Simulation summary

| formula | theory | hole mass (harmonic mean over directions) [m_e] |
|---|---|---|
| rock-salt NaBr | r²SCAN | 1.014 |